1. ZrVCuAgGa4 [Pmm2]: MACE-MPA-0 (machine-learned potential) enthalpy of mixing ΔH_mix from the P4mm end members ZrVCu2Ga4 and ZrVAg2Ga4 11.83 meV per atom